According to r²SCAN, YScN2 in R-3m has a net magnetization of 0.00 μ_B/atom. According to r2SCAN+rVV10, BiCs3Te3 in Pnma, orthorhombic has a κL along a at 300 K (BTE, r2SCAN) of 0.22 W/(m·K), a b-axis κl at T = 300 K obtained by solving the BTE with the r²SCAN functional of 0.27 W/(m·K), a c-axis κ_lat at 300 K from first-principles Boltzmann transport (r²SCAN) of 0.25 W/(m·K), a phonon mean free path at 50% cumulative lattice thermal conductivity at 300 K (BTE, r2SCAN) of 12.4 nm, a lattice contribution to the thermal conductivity at 300 K (directional average, single isotope per element, r2SCAN + BTE) of 0.24 W/(m·K) and a fractional four-phonon contribution to the inverse lifetime of heat-carrying phonons at 300 K from Boltzmann transport theory at the r2SCAN level of 11.0 %. At the r²SCAN level, Y3As2Se in Immm, orthorhombic shows an atomic volume of 24.4 A^3/atom. According to r²SCAN, a Fe3Mn3Si2(0001) slab in R3m, rhombohedral has a surface formation energy of 2.36 J/m². According to DD-r2SCANH with spin-orbit coupling, BiIO7S in P21/c, monoclinic has a theoretical VBM–CBM gap of 5.04 eV. At the r²SCAN level, an In2Zn2Ca(110) slab in I4/mmm, tetragonal shows a surface formation energy of 0.81 J/m². At the r²SCAN level, CaAl3 in R-3m shows a heat of formation of -0.26 eV per atom. At the r²SCAN level, a Re6Sr4O19(100) slab in I23, cubic shows a vacuum work function of 4.19 eV. According to r²SCAN, the (011) surface of orthorhombic Ba2SiO4 in Pnma has a surface formation energy of 0.84 J/m². At the HSEsol level, IrPTe in Pbca shows a theoretical VBM–CBM gap of 1.63 eV. At the r²SCAN level, GaK3Cs4As2 in C2/m, monoclinic shows a volumetric mass density of 2.32 g/cc, a decomposition energy (negative if stable) of 54 meV atom⁻¹, an atomization energy per atom of 1.75 eV per atom and a N(EF) of 0.36 per eV per atom. At the r²SCAN level, CaSrO2 in R-3m, rhombohedral shows a volumetric mass density of 4.30 g/cc and an atomization energy per atom of 5.45 eV per atom.